{"formula": "PbBAsO5", "sg": "P31, no. 144", "case": "point defect B_i×, 24 atoms/cell", "xc": "HSE06", "remark": "doubtful: a hybrid seldom loses a moment, so this one has probably kept a false state from its start", "computed widest gap near the Fermi level [eV]": 2.339, "computed gap between filled and empty levels [eV]": 0.000, "net spin moment of the cell [μB]": 0.000, "largest spin moment on one atom [μB]": 0.000}
{"formula": "EuMoO4", "sg": "I41/a", "xc": "HLE17", "magnetic moment [μB per atom]": 1.17}
{"formula": "Y3CuZn2", "sg": "P4/mmm", "case": "(110) surface, 9.8 Å film", "xc": "PBEsol", "density of states within about 0.2 eV of the Fermi level [states/eV per atom]": 0.955}
{"formula": "Al4SeS3Cl4", "sg": "P3m1, no. 156", "xc": "rev-vdW-DF2", "electron effective mass [electron masses]": 0.34}
{"formula": "Mn2Rb3Br7", "sg": "I4/mmm, no. 139", "xc": "HSE06", "remark": "not the ground state", "magnetic moment [μB per atom]": 0.83}
{"formula": "RuMg2H6", "sg": "Fm-3m, no. 225", "case": "(111) facet, 11.4 Å thick", "xc": "TASK", "ionization energy [eV]": 5.21}
{"formula": "NbCo3Ni3Al", "sg": "Amm2", "case": "neutral Ni-on-Al antisite, 32-atom cell, from the pure elements", "xc": "HSE06", "remark": "doubtful: it includes the strain energy of another functional's geometry", "formation energy [eV]": 1.21}
{"formula": "Ga2Zn2Pt2Sc", "sg": "R-3m, no. 166", "case": "(0001) facet, 13.8 Å thick", "xc": "PET-MAD-S 1.6 (machine-learned potential)", "surface energy [J/m²]": 1.22}
{"formula": "TaAu4", "sg": "I4/mmm", "case": "Ti substituting for Ta, 1 in 5", "xc": "vdW-DF-C09", "density of states within about 0.4 eV of the Fermi level [states/eV per atom]": 0.493}
{"formula": "Cu3PS4", "sg": "P-43m", "case": "neutral S-on-Cu antisite, 32-atom cell", "xc": "BEEF-vdW", "density of states within about 0.4 eV of the Fermi level [states/eV per atom]": 0.304}
{"formula": "Fe13Ge3", "sg": "Pm-3m, no. 221", "xc": "r²SCAN", "density of states within about 0.4 eV of the Fermi level [states/eV per atom]": 0.643, "spin polarisation near the Fermi level [%]": -43.53, "largest spin moment on one atom [μB]": 2.873}
{"formula": "Ni3Ge2", "sg": "R-3m", "case": "(10-11) surface, 8.3 Å film", "xc": "PBEsol", "density of states within about 0.2 eV of the Fermi level [states/eV per atom]": 0.657}
{"formula": "Hf3Au2Al", "sg": "Fd-3m", "case": "neutral Au-on-Al antisite, 24-atom cell, from the pure elements", "xc": "r²SCAN", "formation energy [eV]": 0.94}
{"formula": "ZnCd3STe3", "sg": "R3m, no. 160", "case": "(11-20) facet, 11.0 Å thick", "xc": "optPBE-vdW", "computed band gap [eV]": 1.21}
{"formula": "AlZn3La2Ge4", "sg": "P-4m2, no. 115", "case": "point defect Cd_Zn (5-fold site), with 8.33% cadmium", "xc": "HISS", "density of states within about 0.4 eV of the Fermi level [states/eV per atom]": 0.279}
{"formula": "AlCs6Sb3", "sg": "P21/m, no. 11", "case": "point defect Ge_Sb (8-fold site), 1 in every 12 substituted", "xc": "SCAN0", "remark": "doubtful: the step to a band edge, which was taken from another method's bands, may not hold here", "computed widest gap near the Fermi level [eV]": 1.800, "computed gap between filled and empty levels [eV]": 1.800}
{"formula": "VP2O7", "sg": "P1, no. 1", "case": "neutral vanadium on the P site, 40 atoms/cell", "xc": "LDA", "net spin moment of the cell [μB]": 4, "largest spin moment on one atom [μB]": 1.081}
{"formula": "Ba3ScNb2O9", "sg": "P-3m1", "case": "La substituting for Ba (site 2 of 2), 1 in 6", "xc": "PBEsol+DMFT", "largest lasting moment of a d shell in the paramagnet [μB]": 0.314, "largest instantaneous moment of a d shell [μB]": 1.468}
{"formula": "HfCuP2", "sg": "P4/nmm, no. 129", "xc": "HISS", "density of states within about 0.4 eV of the Fermi level [states/eV per atom]": 0.210}
{"formula": "ZrHf5N6", "sg": "R32, no. 155", "case": "point defect V_Zr×, relative to the pure elements, supercell of 48 atoms", "xc": "HSE06", "remark": "doubtful: it includes the strain energy of another functional's geometry", "formation energy [eV]": 3.84}
{"formula": "Rb2PdHg2Cl8", "sg": "C2/m", "case": "neutral Hg-on-Rb antisite, 26-atom cell, from the pure elements", "xc": "optB88-vdW", "formation energy [eV]": 4.46}
{"formula": "AlTaB", "sg": "Cmcm, no. 63", "case": "(100) facet, 4.9 Å thick", "xc": "HSE06", "work function [eV]": 4.79}
{"formula": "Zn2SrP2", "sg": "P-3m1, no. 164", "case": "point defect In_Zn, 1 in every 12 substituted", "xc": "LDA", "remark": "doubtful: it includes the strain energy of another functional's geometry", "substitution energy [eV]": 1.10}
{"formula": "GaPdSrBa", "sg": "R3m, no. 160", "case": "(11-20) facet, 8.9 Å thick", "xc": "MVS", "work function [eV]": 2.73}
{"formula": "MoTa2N3", "sg": "P-6m2, no. 187", "case": "(11-20) facet, 5.8 Å thick", "xc": "r²SCAN+rVV10", "remark": "doubtful: it includes the strain energy of another functional's geometry", "surface energy [J/m²]": 3.10}
{"formula": "ZnMgS2", "sg": "P-4m2, no. 115", "case": "point defect V_S×, biaxially strained by +1.5% in the (001) plane, cell of 32 atoms", "xc": "evGW@r²SCAN", "computed widest gap near the Fermi level [eV]": 3.875, "computed gap between filled and empty levels [eV]": 3.875}
{"formula": "Cd3PCl3", "sg": "Pm", "case": "Zn substituting for Cd (site 2 of 3), 1 in 12", "xc": "vdW-DF-cx", "remark": "doubtful: it includes the strain energy of another functional's geometry", "substitution energy [eV]": -0.20}
{"formula": "Ag2CoSc6", "sg": "Amm2, no. 38", "xc": "r²SCAN", "density of states within about 0.4 eV of the Fermi level [states/eV per atom]": 1.315}
{"formula": "AlMn2O6", "case": "slab model of the (10-10) surface, thickness ≈ 8 Å, indices referred to the ordered cell, Zn substituted for the outermost Mn", "xc": "PBEsol", "magnetic moment [μB per atom]": 0.00}
{"formula": "CuAg9", "sg": "P4/m, no. 83", "case": "(101) facet, 10.1 Å thick", "xc": "EAM (force field)", "surface energy [J/m²]": 1.07}
{"formula": "BiAgMg", "sg": "F-43m, no. 216", "xc": "r²SCAN", "density of states within about 0.2 eV of the Fermi level [states/eV per atom]": 0.178, "mean Fermi velocity [10⁵ m/s]": 8.217}
{"formula": "Ba3Sr4O7", "sg": "Immm", "case": "Ca substituting for Sr (site 2 of 2), 1 in 8", "xc": "PBEsol", "substitution energy [eV]": -0.03}